DFT results

Formula & Symmetry & System & Functional & Remark & Result \\
\hline
Li4Cs2Br5Cl & I-42m, tetragonal & +3.6% shear, axes [100] and [001] & PET-MAD-S 1.6 (machine-learned potential) & - & total energy per atom referenced to zero strain 1.550 meV per atom; stress in shear 0.474 GPa \\
rock salt calcium oxide & Fm-3m, cubic & +2% (110) biaxial strain, out-of-plane dimension fixed & DFT (r2SCAN) & - & total energy per atom referenced to zero strain 8.883 meV per atom; average in-plane stress (tensile positive) 5.252 GPa \\
CoCr2 & Fd-3m, cubic & -1% biaxial strain parallel to (111) & DFT (LDA) & - & total energy per atom referenced to zero strain 2.985 meV per atom; average in-plane stress (tensile positive) -4.245 GPa \\
La3CdO & Pm-3m, cubic & uniaxially strained by -1% along [110] & OFR2 & - & total energy per atom referenced to zero strain 1.065 meV per atom; uniaxial tensile stress (negative in compression) -0.963 GPa \\
B3N2P & I-4m2, tetragonal & -0.75% biaxial strain parallel to (110) & DFT (r2SCAN) & - & total energy per atom referenced to zero strain 1.959 meV per atom; average in-plane stress (tensile positive) -5.097 GPa \\
K2NiF4-type strontium orthotitanate & - & +2.4% shear, axes [110] and [001] & rigid-ion Morse (force field) & - & total energy per atom referenced to zero strain 1.210 meV per atom; stress in shear 1.174 GPa \\
Ag6SrF8 & R-3, rhombohedral & uniaxially strained by -3% along [1-100] & DFT (r2SCAN) & - & total energy per atom referenced to zero strain 0.426 meV per atom; uniaxial tensile stress (negative in compression) -0.279 GPa \\
boron monoselenide (BSe) & R-3m, rhombohedral & +1% biaxial strain parallel to (0001) & MACE-MPA-0+D3(BJ) (machine-learned potential) & doubtful: it relaxed to a cell whose proportions differ from the given one's by over 8% & total energy per atom referenced to zero strain 2.393 meV per atom; average in-plane stress (tensile positive) 2.043 GPa \\
MgZrN2 & R-3m & +2% biaxial strain in the (0001) plane, other dimensions held & DFT (PBEsol) & - & total energy per atom referenced to zero strain 14.08 meV per atom; average in-plane stress (tensile positive) 9.835 GPa \\
Al2InP2As & I-4m2, tetragonal & -3% biaxial strain parallel to (110) & SG4 & - & total energy per atom referenced to zero strain 14.16 meV per atom; average in-plane stress (tensile positive) -3.434 GPa \\
CaF2-type nickel disilicide & - & uniaxially strained by +1% along [110] & GFN1-xTB (tight binding) & - & total energy per atom referenced to zero strain 0.022 meV per atom; uniaxial tensile stress (negative in compression) 0.088 GPa \\
M'-YTaO4 & P2/c & +4.5% shear strain between [010] and [100] & PET-MAD-S 1.6 (machine-learned potential) & - & total energy per atom referenced to zero strain 5.662 meV per atom; stress in shear 3.246 GPa \\
ZnPt2Rh & Cmmm, orthorhombic & -1.5% biaxial strain parallel to (001) & DFT (PBEsol) & doubtful & total energy per atom referenced to zero strain 9.788 meV per atom \\
bismuthinite (Bi2S3) & Pnma & +1.5% biaxial strain in the (100) plane, other dimensions held & r2SCAN+D3(BJ) & - & total energy per atom referenced to zero strain 3.628 meV per atom; average in-plane stress (tensile positive) 1.486 GPa \\
InY3N & Pm-3m, cubic & +0.75% biaxial strain parallel to (001) & PET-OMat-S (machine-learned potential) & - & total energy per atom referenced to zero strain 1.507 meV per atom; average in-plane stress (tensile positive) 1.413 GPa \\
PdRb2H6 & Fm-3m, cubic & uniaxially strained by -1.6% along [110] & DFT (r2SCAN) & - & total energy per atom referenced to zero strain 0.273 meV per atom; uniaxial tensile stress (negative in compression) -0.320 GPa \\